Computed values

Task: estimate the N12 result for the (110) surface of InAlP2 [I-42d] (4.0 Å film).
Answer: E<sub>surf</sub> 0.61 J m⁻²

Task: estimate the PET-MAD-S 1.6 (machine-learned potential) result for the (010) surface of La3Ru2Cu4 [C2/m] (8.4 Å film).
Answer: E<sub>surf</sub> 1.06 J m⁻²

Task: estimate the LDA result for the (010) surface plane of VMo<sub>2</sub> [Cmcm, no. 63] (13.0 Å slab) (remark: doubtful: it includes the strain energy of another functional's geometry).
Answer: E<sub>surf</sub> 3.28 J m⁻²

Q: What does HSE12s give for the (110) surface of MoPd2Ge3 [Pmc21] (10.0 Å film) (remark: doubtful: it includes the strain energy of another functional's geometry)?
A: The E<sub>surf</sub> is 1.62 J m⁻².

Q: What does PBEsol give for the (110) surface of CsCl-type CsH [Pm-3m] (7.9 Å film)?
A: The E<sub>surf</sub> is 0.19 J m⁻².

Q: What does HSE06 give for the (110) surface plane of V<sub>2</sub>MoFe [Fm-3m, no. 225] (6.2 Å slab) (remark: doubtful: it includes the strain energy of another functional's geometry)?
A: The E<sub>surf</sub> is 3.37 J m⁻².

Q: What does PET-MAD-S 1.6 (machine-learned potential) give for the (010) surface plane of Cu<sub>2</sub>SiS<sub>2</sub>Se [Imm2, no. 44] (5.5 Å slab)?
A: The E<sub>surf</sub> is 0.35 J m⁻².

Q: What does PET-OMAD-S (machine-learned potential) give for the (100) surface of SrRhZn [P4/nmm] (4.5 Å film)?
A: The E<sub>surf</sub> is 0.88 J m⁻².

Task: estimate the r2SCAN+SOC result for the (101) surface plane of Zr<sub>2</sub>TiGe<sub>2</sub> [P4/mbm, no. 127] (11.6 Å slab).
Answer: E<sub>surf</sub> 2.16 J m⁻²

Q: What does PBEsol+D3 give for the (11-20) surface plane of SrAuP [P-6m2, no. 187] (10.6 Å slab) (remark: doubtful: it includes the strain energy of another functional's geometry)?
A: The E<sub>surf</sub> is 1.15 J m⁻².

Task: estimate the HSE06 result for the (100) surface plane of Sr<sub>2</sub>Au<sub>2</sub>Al [Fdd2, no. 43] (5.4 Å slab) (remark: doubtful: it includes the strain energy of another functional's geometry).
Answer: E<sub>surf</sub> 0.70 J m⁻²

Task: estimate the r²SCAN result for the (100) surface plane of Ba<sub>5</sub>Mg [C2/m, no. 12] (20.5 Å slab).
Answer: E<sub>surf</sub> 0.31 J m⁻²

Q: What does r²SCAN give for the (001) surface plane of PaCl<sub>4</sub> [I4<sub>1</sub>/amd, no. 141] (11.2 Å slab) (remark: doubtful: it includes the strain energy of another functional's geometry)?
A: The E<sub>surf</sub> is 0.04 J m⁻².

Q: What does r²SCAN give for the (110) surface plane of CsKPdH<sub>2</sub> [I4mm, no. 107] (6.0 Å slab)?
A: The E<sub>surf</sub> is 0.18 J m⁻².

Q: What does HSE06 give for the (10-10) surface plane of Mg<sub>3</sub>Y<sub>3</sub>Au<sub>2</sub>Ga [P-62m, no. 189] (19.7 Å slab) (remark: doubtful: it includes the strain energy of another functional's geometry)?
A: The E<sub>surf</sub> is 1.32 J m⁻².

Task: estimate the SevenNet-0 (machine-learned potential) result for the (100) surface plane of SrRuP [P4/nmm, no. 129] (6.0 Å slab).
Answer: E<sub>surf</sub> 0.84 J m⁻²